DFT results

AlMn8Nb2Ta (space group P3m1) was studied in DFT-r2SCAN, where its resistivity × MFP, worst axis equals 58.2 ×10⁻¹⁶ Ω m².

Within DFT-r2SCAN, ordered Ag7In0.5Al0.5 (space group Amm2) is found to have an electron occupation of the 3p subshell per aluminum atom of 2.6 and a barycentre of the filled part of the Al 3p band referenced to the Fermi energy of -3.52 eV.

Within r2SCAN+rVV10, Nb3Te6V (space group P6_322) is found to have a ΔHf of -0.60 eV atom⁻¹.

Within DFT-r2SCAN, La2Ir4SnAs3 (space group P-4m2) is found to have a ΔHf of -0.79 eV atom⁻¹.

Within r2SCAN+rVV10, CeNaPo2 (space group R-3m) is found to have a volume of 35.7 A^3/atom.

Sc8Ni2Ru (space group C2/m) was studied in DFT-r2SCAN (remark: metallic, and in good metals electrons carry most of the heat), where its bulk/shear modulus ratio equals 3.01, its longitudinal sound velocity vL equals 5.20 km/s, its transverse sound velocity equals 2.50 km/s, its Debye velocity equals 2.81 km/s, its TD equals 310 K and its minimum lattice thermal conductivity equals 0.78 W m-1 K-1.

Within DFT-r2SCAN, CS5Zr5 (space group C2/m) is found to have a resistivity × MFP, worst axis of 104 ×10⁻¹⁶ Ω m².

Within DFT-r2SCAN, T′-samarium copper oxide is found to have a bulk modulus B of 157 GPa.

baylissite (K2Mg(CO3)2·4H2O) was studied in r2SCAN+rVV10, where its elastic modulus c44 equals 16.1 GPa, its elastic modulus c55 equals 12.5 GPa, its elastic modulus c66 equals 10.1 GPa, its elastic modulus c15 equals 7.7 GPa, its elastic modulus c25 equals 6.0 GPa and its elastic modulus c35 equals -0.2 GPa.

alpha-dysprosium pyrosilicate was studied in DFT-r2SCAN, where its elastic modulus c45 equals -11.4 GPa, its elastic modulus c46 equals -7.1 GPa and its elastic modulus c56 equals -4.1 GPa.

ZrNiAs2 (space group P4/nmm) was studied in DFT-r2SCAN, where its optical reflectivity R at 450 nm equals 58 %, its optical reflectivity R at 550 nm equals 58 %, its optical reflectivity R at 633 nm equals 59 % and its optical reflectivity R at 650 nm equals 59 %.

BBrO3Pb2 (space group P321) was studied in r2SCAN shifted to the HSE06 gap, where its refractive index at 589 nm (E ⊥ c) equals 2.08 and its refractive index at 589 nm for light polarized along c equals 2.05.

Within DFT-r2SCAN, Sc4IrAl12 (space group Im-3m) is found to have an imaginary part of the interband dielectric function at 3 eV of 16 and an imaginary part of the interband dielectric function at 5 eV of 9.8.

Within DFT-r2SCAN, OPPuZn (space group R-3m) is found to have a DOS effective mass md* of the conduction band of 2.0 m_0, an effective density of states for electrons at T = 300 K of 6.9e+19 cm^-3, a spacing of the two lowest conduction bands in the spin channel of the CBM of 0.13 eV, an effective mass (holes) of 1.7 m_0, a hole density-of-states effective mass of 5.3 m_0 and a Nv at 300 K of 3e+20 cm^-3.

CuPt2Sc2Zn (space group Ibam) was studied in DFT-r2SCAN, where its electron occupation of the 3d subshell per scandium atom equals 1.8, its barycentre of the filled part of the Sc 3d band referenced to the Fermi energy equals -2.59 eV, its electron occupation of the 5d subshell per platinum atom equals 9.1, its barycentre of the filled part of the Pt 5d band referenced to the Fermi energy equals -3.82 eV, its electron occupation of the 3d subshell per copper atom equals 9.8 and its barycentre of the filled part of the Cu 3d band referenced to the Fermi energy equals -2.91 eV.

Within r2SCAN+rVV10, GaGeTe3 (space group Cmc2_1) is found to have an electron occupation of the 4s subshell per gallium atom of 1.2, a barycentre of the filled part of the Ga 4s band referenced to the Fermi energy of -7.04 eV, an electron occupation of the 4p subshell per gallium atom of 1.9, an electron occupation of the 4s subshell per germanium atom of 1.7, a barycentre of the filled part of the Ge 4s band referenced to the Fermi energy of -7.70 eV and an electron occupation of the 4p subshell per germanium atom of 2.3.

Within r2SCAN+U shifted to the HSE06 gap, O9SrV4 (space group P4/n) is found to have an absorption threshold for vertical transitions at α = 1 μm⁻¹ of 4.27 eV, a calculated onset energy in excess of the band gap Eg of 0.27 eV, an absorption threshold for vertical transitions at α = 10 μm⁻¹ of 5.71 eV, a linear absorption coefficient (direct transitions, 589 nm) of 0.00 per μm and an ideal PCE at 0.5 μm absorber thickness (direct transitions only) of 0.0 %.

Within r2SCAN+U+rVV10, Br4CoMn (space group C2/m) is found to have an electron occupation of the 3d subshell per cobalt atom of 7.3, a band center ε_3d − E_VBM of occupied Co states of -3.76 eV, an electron occupation of the 3d subshell per manganese atom of 5.2, a band center ε_3d − E_VBM of occupied Mn states of -3.21 eV, an electron occupation of the 4p subshell per bromine atom of 5.5 and a band center ε_4p − E_VBM of occupied Br states of -2.31 eV.

Al2CrCu (space group P4/mmm) was studied in DFT-r2SCAN, where its optical reflectivity R at 450 nm equals 47 %, its optical reflectivity R at 550 nm equals 49 %, its optical reflectivity R at 633 nm equals 52 % and its optical reflectivity R at 650 nm equals 53 %.

Within DFT-r2SCAN, CuO12P4Zn (space group C2/c) is found to have a nearest-neighbour bond length d(P–O) of 1.47 Å, a nearest-neighbour bond length d(Cu–O) of 1.96 Å and a nearest-neighbour bond length d(Zn–O) of 1.98 Å.

La2Mg6Sn3 (space group P-62m) was studied in DFT-r2SCAN, where its resistivity × MFP, worst axis equals 85.0 ×10⁻¹⁶ Ω m².

Within DFT-HSE06, K4NaO8Pu3 (space group R-3m) is found to have a calculated band-gap energy of 0.59 eV.

C16H16BrNO4 (space group Cc) was studied in r2SCAN+rVV10, where its EFG tensor eigenvalue Vzz for N equals -6.69 ×10²¹ V/m², its asymmetry parameter of the electric field gradient at N equals 0.44, its absolute value of the nuclear quadrupole coupling constant of nitrogen equals 3.31 MHz, its highest zero-field quadrupole resonance frequency of the N nuclei equals 2.84 MHz, its EFG tensor eigenvalue Vzz for Br equals 74.7 ×10²¹ V/m² and its asymmetry parameter of the electric field gradient at Br equals 0.08.

Within DFT-r2SCAN, Pt2Sc4Sn (space group P6_3/mmc) is found to have a CIE 1976 lightness of 72, a CIELAB a* of -1, a colour coordinate b* of 9 and a CIELAB chroma of 9.

PbBiOsO6 (space group P-31c) was studied in DFT-HSE06, where its calculated band-gap energy equals 0.00 eV.

Within r2SCAN+rVV10, C8H10N2OS (space group P-1) is found to have an electron effective mass along a direction 14° from [1−11] of 1.8 m_0, an electron effective mass along a direction 3° from [011] of 3.0 m_0 and an electron effective mass along a direction 26° from [11−1] of 6.1 m_0.

Within r2SCAN+U, BNi3O5 (space group Pbam) is found to have an average Bader charge of Ni of 1.40 e, an average Bader charge of B of 2.41 e and an average Bader charge of O of -1.32 e.

AsCaIMg (space group R-3m) was studied in r2SCAN+rVV10, where its nearest-neighbour bond length d(Mg–As) equals 2.65 Å, its nearest-neighbour bond length d(Ca–As) equals 3.08 Å and its nearest-neighbour bond length d(Ca–I) equals 3.11 Å.

MgAgZn3 (space group P21/m) was studied in DFT-r2SCAN, where its PDOS(EF) of silver 4d orbitals per eV per atom of Ag equals 0.036 and its PDOS(EF) of zinc 3d orbitals per eV per atom of Zn equals 0.006.

Within DFT-r2SCAN, GeNb5 (space group Cmmm) is found to have an electronic DOS at the Fermi energy of 0.70 per eV per atom.

Sc5GaS4 (space group I4/m) was studied in DFT-r2SCAN, where its optical reflectivity R at 450 nm equals 38 %, its optical reflectivity R at 550 nm equals 45 %, its optical reflectivity R at 633 nm equals 46 % and its optical reflectivity R at 650 nm equals 46 %.

Ba5O2P2 (space group Ima2) was studied in DFT-HSE06, where its calculated band-gap energy equals 1.87 eV.